Computed values

low-density a-InGaZnO₄ model with ρ = 5.53 g·cm⁻³, Ga atom (bonded to 4 O; 3.21 Å from the defect) at an O vacancy (charge +2; the missing O was bonded to 2 In and 1 Ga; nearest metals In at 2.1 Å, In at 2.5 Å, Ga at 2.6 Å, Ga at 3.2 Å and Zn at 3.6 Å) by r2SCAN meta-GGA (remark: such values missed their lab check; a learned potential made the glass; includes a lasting rearrangement of the glass) -> C_Q(⁷¹Ga) 21.2 MHz, ηQ 0.34